Task: estimate the r²SCAN result for Mo2 Nb3 Ru1 (Cmmm, orthorhombic).
Answer: longest Ru–neighbour distance in the first coordination sphere 2.784 Å

Task: estimate the r²SCAN result for Co3 Ru1 Si8 (Cmmm, orthorhombic) (4 GPa).
Answer: longest Ru–neighbour distance in the first coordination sphere 2.415 Å and relative volume change -1.948 %

Q: What does r²SCAN give for MoRu6Co (Cmm2)?
A: The longest Ru–neighbour distance in the first coordination sphere is 2.777 Å.

Q: What does r²SCAN give for Ir2 O8 Ru1 W1 (Cmm2, orthorhombic)?
A: The longest Ru–neighbour distance in the first coordination sphere is 2.032 Å.

Q: What does r²SCAN give for TiRu6Si5 (Cmmm) (-0.5% uniaxial strain along [010])?
A: The longest Ru–neighbour distance in the first coordination sphere is 3.033 Å and the average strain perpendicular to the loading direction is 0.161 %.

Task: estimate the r²SCAN result for Ir1 O4 Ru1 (Cmmm, orthorhombic) (uniaxial strain ε = +1% along [010]).
Answer: longest Ru–neighbour distance in the first coordination sphere 1.984 Å and average strain perpendicular to the loading direction -0.173 %

Task: estimate the r2SCAN+D3(BJ) result for C13H16Ru (P-1) (at 6 GPa).
Answer: longest Ru–neighbour distance in the first coordination sphere 2.229 Å and relative volume change -18.78 %

Q: What does r²SCAN give for Al3 Cu3 Ru4 (Cm, monoclinic) (biaxial ε$_{∥}$ = -0.8%, (001) plane)?
A: The longest Ru–neighbour distance in the first coordination sphere is 2.867 Å and the lattice strain perpendicular to the (001) planes is 1.063 %.

Task: estimate the r²SCAN result for Ag3 Cu1 Ru2 (Amm2, orthorhombic) (biaxial ε$_{∥}$ = +1.5%, (001) plane).
Answer: longest Ru–neighbour distance in the first coordination sphere 2.967 Å and lattice strain perpendicular to the (001) planes -1.386 %

Task: estimate the r²SCAN result for Nb2 Ru3 Ti3 (Cmmm, orthorhombic).
Answer: longest Ru–neighbour distance in the first coordination sphere 2.742 Å